compound	space group	system	method	result
ordered Mg0.5Cd0.5S	#7	-	GGA-PBEsol	ε(0) 10.1
NbAu5	#65	-1.6% [001] uniaxial strain	GGA-PBEsol	volume per atom 17.1 Å^3/atom